formula	symmetry	functional	result
SrSi6N8	Imm2	DFT-r2SCAN	rms displacement at 298 K (N, a) 0.069 Å; rms displacement at 298 K (N, b) 0.073 Å; rms displacement at 298 K (N, c) 0.066 Å
tetragonal Ca3BN3	P4/mmm	DFT-r2SCAN	rms displacement at 298 K (Ca, c) 0.084 Å; rms displacement at 298 K (Ca, perpendicular to c) 0.082 Å; rms displacement at 298 K (B, c) 0.093 Å; rms displacement at 298 K (B, perpendicular to c) 0.080 Å; rms displacement at 298 K (N, c) 0.091 Å; rms displacement at 298 K (N, perpendicular to c) 0.093 Å
tetragonal AlVSbO6	P42nm	r2SCAN+U	rms displacement at 298 K (Al, c) 0.053 Å; rms displacement at 298 K (Al, perpendicular to c) 0.059 Å; rms displacement at 298 K (V, c) 0.049 Å; rms displacement at 298 K (V, perpendicular to c) 0.056 Å; rms displacement at 298 K (Sb, c) 0.045 Å; rms displacement at 298 K (Sb, perpendicular to c) 0.049 Å
orthorhombic yttrium chromite	-	r2SCAN+U	rms displacement at 298 K (O, a) 0.069 Å; rms displacement at 298 K (O, b) 0.072 Å; rms displacement at 298 K (O, c) 0.071 Å
beta-gallium selenide	-	r2SCAN+rVV10	rms displacement at 298 K (Ga, c) 0.116 Å; rms displacement at 298 K (Ga, perpendicular to c) 0.102 Å; rms displacement at 298 K (Se, c) 0.116 Å; rms displacement at 298 K (Se, perpendicular to c) 0.096 Å
rhombohedral AlCrF6	R-3	r2SCAN+U	rms displacement at 298 K (Al, c) 0.065 Å; rms displacement at 298 K (Al, perpendicular to c) 0.068 Å; rms displacement at 298 K (Cr, c) 0.062 Å; rms displacement at 298 K (Cr, perpendicular to c) 0.065 Å; rms displacement at 298 K (F, c) 0.093 Å; rms displacement at 298 K (F, perpendicular to c) 0.090 Å
Na2Dy2B2TeO10	P21/c	DFT-r2SCAN	rms displacement at 298 K (Na, a) 0.122 Å; rms displacement at 298 K (Na, b) 0.119 Å; rms displacement at 298 K (Na, c) 0.146 Å; rms displacement at 298 K (Dy, a) 0.068 Å; rms displacement at 298 K (Dy, b) 0.064 Å; rms displacement at 298 K (Dy, c) 0.063 Å
Ga2TiO5	C2/c	DFT-r2SCAN	rms displacement at 298 K (Ga, a) 0.067 Å; rms displacement at 298 K (Ga, b) 0.068 Å; rms displacement at 298 K (Ga, c) 0.073 Å; rms displacement at 298 K (Ti, a) 0.084 Å; rms displacement at 298 K (Ti, b) 0.068 Å; rms displacement at 298 K (Ti, c) 0.088 Å
tetragonal MgZrPt2Sb2	I-42d	DFT-r2SCAN	rms displacement at 298 K (Mg, c) 0.090 Å; rms displacement at 298 K (Mg, perpendicular to c) 0.092 Å; rms displacement at 298 K (Zr, c) 0.064 Å; rms displacement at 298 K (Zr, perpendicular to c) 0.064 Å; rms displacement at 298 K (Pt, c) 0.072 Å; rms displacement at 298 K (Pt, perpendicular to c) 0.071 Å
NiGa2S4	P-3m1	r2SCAN+rVV10	rms displacement at 298 K (Ni, c) 0.105 Å; rms displacement at 298 K (Ni, perpendicular to c) 0.088 Å; rms displacement at 298 K (Ga, c) 0.100 Å; rms displacement at 298 K (Ga, perpendicular to c) 0.094 Å; rms displacement at 298 K (S, c) 0.100 Å; rms displacement at 298 K (S, perpendicular to c) 0.090 Å
CuCoGeS4	Imma	DFT-r2SCAN	rms displacement at 298 K (Cu, a) 0.091 Å; rms displacement at 298 K (Cu, b) 0.093 Å; rms displacement at 298 K (Cu, c) 0.091 Å; rms displacement at 298 K (Co, a) 0.062 Å; rms displacement at 298 K (Co, b) 0.063 Å; rms displacement at 298 K (Co, c) 0.060 Å
rhombohedral Ba4Mn3ZrO12	R-3m	r2SCAN+U	rms displacement at 298 K (O, c) 0.080 Å; rms displacement at 298 K (O, perpendicular to c) 0.081 Å
La3BO3N2	Pnma	DFT-r2SCAN	rms displacement at 298 K (La, a) 0.071 Å; rms displacement at 298 K (La, b) 0.069 Å; rms displacement at 298 K (La, c) 0.070 Å; rms displacement at 298 K (B, a) 0.072 Å; rms displacement at 298 K (B, b) 0.071 Å; rms displacement at 298 K (B, c) 0.071 Å
orthorhombic Al4As2O9	Pbam	DFT-r2SCAN	rms displacement at 298 K (O, a) 0.077 Å; rms displacement at 298 K (O, b) 0.076 Å; rms displacement at 298 K (O, c) 0.071 Å
monoclinic BaMg3(P2O7)2	P21/c	DFT-r2SCAN	rms displacement at 298 K (P, a) 0.065 Å; rms displacement at 298 K (P, b) 0.071 Å; rms displacement at 298 K (P, c) 0.062 Å; rms displacement at 298 K (O, a) 0.085 Å; rms displacement at 298 K (O, b) 0.089 Å; rms displacement at 298 K (O, c) 0.084 Å
tetragonal Mn3O2F4	P42/mnm	r2SCAN+U	rms displacement at 298 K (Mn, c) 0.065 Å; rms displacement at 298 K (Mn, perpendicular to c) 0.084 Å; rms displacement at 298 K (O, c) 0.075 Å; rms displacement at 298 K (O, perpendicular to c) 0.103 Å; rms displacement at 298 K (F, c) 0.087 Å; rms displacement at 298 K (F, perpendicular to c) 0.109 Å